Computed values

Formula & Case & Theory & Remark & Result \\
\hline
zeta-diniobium pentoxide & Ag incorporated on the Nb sublattice & r2SCAN with HSE06 band edges & such peaks were too low in GaN & photoluminescence peak energy for radiative recombination of a valence-band hole with the defect in charge state -3 1.42 eV \\
alpha-tellurium(IV) oxide & Ag interstitial & r2SCAN with HSE06 band edges & a lower state may be missing; such peaks were too low in GaN & peak photon energy emitted if electron capture by the +2 charge state is radiative 2.28 eV \\